Calculated properties

| crystal | space group | system | method | remark | result | measured |
|---|---|---|---|---|---|---|
| Ta21Se5S4 | P4 | - | r2SCAN+rVV10 | - | area-weighted mean surface energy from the Wulff construction 0.93 J/m²; fractional area of the dominant set of symmetry-equivalent faces on the Wulff polyhedron 67 %; flatness of the equilibrium crystal shape 4.06; elongation of the equilibrium crystal habit 1; equilibrium morphology sphericity 0.67; formation energy of a 5 nm nanoparticle -0.300 eV per atom | - |
| aluminum | Immm, orthorhombic | - | r2SCAN | - | area-weighted mean surface energy from the Wulff construction 0.82 J/m²; fractional area of the dominant set of symmetry-equivalent faces on the Wulff polyhedron 48 %; flatness of the equilibrium crystal shape 1.02; elongation of the equilibrium crystal habit 1.25; equilibrium morphology sphericity 0.91; formation energy of a 5 nm nanoparticle 0.167 eV per atom | Al (Fm-3m): mean surface energy = 1.14 J/m² (at 23-32% of melting temperature, possibly oxidized surface, void annealing) |
| PtInTe | Pbca, orthorhombic | - | r2SCAN+rVV10 | - | area-weighted mean surface energy from the Wulff construction 0.99 J/m²; fractional area of the dominant set of symmetry-equivalent faces on the Wulff polyhedron 23 %; flatness of the equilibrium crystal shape 1.22; elongation of the equilibrium crystal habit 1.08; equilibrium morphology sphericity 0.95; formation energy of a 5 nm nanoparticle -0.362 eV per atom | - |
| Ca4Pd3C12 | P-3m1, trigonal | - | r2SCAN | - | area-weighted mean surface energy from the Wulff construction 0.76 J/m²; fractional area of the dominant set of symmetry-equivalent faces on the Wulff polyhedron 61 %; elongation of the equilibrium crystal habit 1 | - |
| strontium fluoride | Pnma, orthorhombic | - | r2SCAN | - | area-weighted mean surface energy from the Wulff construction 0.66 J/m²; fractional area of the dominant set of symmetry-equivalent faces on the Wulff polyhedron 25 %; flatness of the equilibrium crystal shape 1.1; elongation of the equilibrium crystal habit 1.01; equilibrium morphology sphericity 0.94; formation energy of a 5 nm nanoparticle -4.136 eV per atom | SrF2 (fluorite, Fm-3m): surface energy = 0.26 J/m² (controlled cleavage) |
| Y7Th2C3N3F6 | Cm, monoclinic | - | r2SCAN | - | area-weighted mean surface energy from the Wulff construction 0.61 J/m²; fractional area of the dominant set of symmetry-equivalent faces on the Wulff polyhedron 59 %; flatness of the equilibrium crystal shape 3.3; elongation of the equilibrium crystal habit 1.01; equilibrium morphology sphericity 0.68; formation energy of a 5 nm nanoparticle -2.321 eV per atom | - |
| Ni5Cu10C2 | P3m1 | - | r2SCAN | - | area-weighted mean surface energy from the Wulff construction 0.67 J/m²; fractional area of the dominant set of symmetry-equivalent faces on the Wulff polyhedron 77 %; flatness of the equilibrium crystal shape 6.43; elongation of the equilibrium crystal habit 1; equilibrium morphology sphericity 0.54; formation energy of a 5 nm nanoparticle 0.187 eV per atom | - |
| CsNi20Sn4Te8 | P4/mmm, tetragonal | - | r2SCAN+rVV10 | - | area-weighted mean surface energy from the Wulff construction 0.38 J/m²; fractional area of the dominant set of symmetry-equivalent faces on the Wulff polyhedron 73 %; elongation of the equilibrium crystal habit 1 | - |
| Na3Cu26 | P4/mmm, tetragonal | - | r2SCAN | - | area-weighted mean surface energy from the Wulff construction 0.52 J/m²; fractional area of the dominant set of symmetry-equivalent faces on the Wulff polyhedron 73 %; flatness of the equilibrium crystal shape 5.14; elongation of the equilibrium crystal habit 1; equilibrium morphology sphericity 0.61; formation energy of a 5 nm nanoparticle 0.135 eV per atom | - |
| ordered K0.5Li0.5BaB6Se | C2221, orthorhombic | - | r2SCAN | - | area-weighted mean surface energy from the Wulff construction 0.80 J/m²; fractional area of the dominant set of symmetry-equivalent faces on the Wulff polyhedron 59 %; flatness of the equilibrium crystal shape 3.44; elongation of the equilibrium crystal habit 1.01; equilibrium morphology sphericity 0.72; formation energy of a 5 nm nanoparticle -0.545 eV per atom | - |
| ThRu3 | Pmma, orthorhombic | - | r2SCAN | - | area-weighted mean surface energy from the Wulff construction 1.42 J/m²; fractional area of the dominant set of symmetry-equivalent faces on the Wulff polyhedron 49 %; flatness of the equilibrium crystal shape 2.23; elongation of the equilibrium crystal habit 1.01; equilibrium morphology sphericity 0.82; formation energy of a 5 nm nanoparticle 0.069 eV per atom | - |
| Ti29N30 | P3m1, trigonal | - | r2SCAN | - | area-weighted mean surface energy from the Wulff construction 0.78 J/m²; fractional area of the dominant set of symmetry-equivalent faces on the Wulff polyhedron 80 %; flatness of the equilibrium crystal shape 7.58; elongation of the equilibrium crystal habit 1; equilibrium morphology sphericity 0.50; formation energy of a 5 nm nanoparticle -1.772 eV per atom | - |
| CaSF | Cmce, orthorhombic | - | r2SCAN | - | area-weighted mean surface energy from the Wulff construction 0.55 J/m²; fractional area of the dominant set of symmetry-equivalent faces on the Wulff polyhedron 62 %; flatness of the equilibrium crystal shape 1.11; elongation of the equilibrium crystal habit 1.01; equilibrium morphology sphericity 0.93; formation energy of a 5 nm nanoparticle -2.822 eV per atom | - |
| NaBaZnAlSe4 | P4/nbm, tetragonal | - | r2SCAN+rVV10 | with most of the surface rearranged | area-weighted mean surface energy from the Wulff construction 0.49 J/m²; flatness of the equilibrium crystal shape 1; elongation of the equilibrium crystal habit 1.24; equilibrium morphology sphericity 0.96; formation energy of a 5 nm nanoparticle -1.284 eV per atom | - |
| Ti9Hg2B16 | P-3m1, trigonal | - | r2SCAN | - | area-weighted mean surface energy from the Wulff construction 1.83 J/m²; fractional area of the dominant set of symmetry-equivalent faces on the Wulff polyhedron 60 %; flatness of the equilibrium crystal shape 3.55; elongation of the equilibrium crystal habit 1; equilibrium morphology sphericity 0.72; formation energy of a 5 nm nanoparticle -0.807 eV per atom | - |
| Li6Ca2Ir6As7 | P-6, hexagonal | face: (0 0 1) | r2SCAN+rVV10 | - | area-weighted mean surface energy from the Wulff construction 1.16 J/m²; flatness of the equilibrium crystal shape 1.1; elongation of the equilibrium crystal habit 1; equilibrium morphology sphericity 0.95; formation energy of a 5 nm nanoparticle -0.475 eV per atom; area fraction of {0001} facets in the Wulff shape 4 % | - |
| Mn4AlSb4 | I4/m, tetragonal | - | r2SCAN | - | area-weighted mean surface energy from the Wulff construction 0.44 J/m²; fractional area of the dominant set of symmetry-equivalent faces on the Wulff polyhedron 69 %; flatness of the equilibrium crystal shape 1; elongation of the equilibrium crystal habit 2.09; equilibrium morphology sphericity 0.82; formation energy of a 5 nm nanoparticle -0.050 eV per atom | - |
| CsSc21Te32 | C2/m, monoclinic | - | r2SCAN+rVV10 | - | area-weighted mean surface energy from the Wulff construction 0.19 J/m²; fractional area of the dominant set of symmetry-equivalent faces on the Wulff polyhedron 72 %; flatness of the equilibrium crystal shape 5.4; elongation of the equilibrium crystal habit 1.15; formation energy of a 5 nm nanoparticle -1.298 eV per atom | - |
| MoFe4Sb4 | I4/m, tetragonal | - | r2SCAN | - | area-weighted mean surface energy from the Wulff construction 0.53 J/m²; fractional area of the dominant set of symmetry-equivalent faces on the Wulff polyhedron 77 %; flatness of the equilibrium crystal shape 1; elongation of the equilibrium crystal habit 2.48; equilibrium morphology sphericity 0.79; formation energy of a 5 nm nanoparticle 0.190 eV per atom | - |
| CsBa2Ta3O10 | P4/mmm, tetragonal | - | r2SCAN | - | area-weighted mean surface energy from the Wulff construction 0.52 J/m²; fractional area of the dominant set of symmetry-equivalent faces on the Wulff polyhedron 64 %; flatness of the equilibrium crystal shape 3.46; elongation of the equilibrium crystal habit 1; equilibrium morphology sphericity 0.70; formation energy of a 5 nm nanoparticle -3.085 eV per atom | - |
| NaMo6Sb2 | I4/mmm | - | r2SCAN | - | area-weighted mean surface energy from the Wulff construction 0.74 J/m²; fractional area of the dominant set of symmetry-equivalent faces on the Wulff polyhedron 62 %; flatness of the equilibrium crystal shape 3.55; elongation of the equilibrium crystal habit 1; equilibrium morphology sphericity 0.69; formation energy of a 5 nm nanoparticle 0.103 eV per atom | - |
| Cs4Sn4Ge5 | I4mm, tetragonal | - | r2SCAN+rVV10 | - | area-weighted mean surface energy from the Wulff construction 0.19 J/m²; flatness of the equilibrium crystal shape 1 | - |
| Bi4PtTe3 | R-3m, rhombohedral | - | r2SCAN+D4 | - | area-weighted mean surface energy from the Wulff construction 0.38 J/m²; fractional area of the dominant set of symmetry-equivalent faces on the Wulff polyhedron 40 %; flatness of the equilibrium crystal shape 2.1; elongation of the equilibrium crystal habit 1; equilibrium morphology sphericity 0.83; formation energy of a 5 nm nanoparticle -0.137 eV per atom | - |
| FeSe2 | Pbca | - | r2SCAN+rVV10 | - | area-weighted mean surface energy from the Wulff construction 1.23 J/m²; fractional area of the dominant set of symmetry-equivalent faces on the Wulff polyhedron 20 %; flatness of the equilibrium crystal shape 1.03; elongation of the equilibrium crystal habit 1.11; equilibrium morphology sphericity 0.93; formation energy of a 5 nm nanoparticle -0.159 eV per atom | - |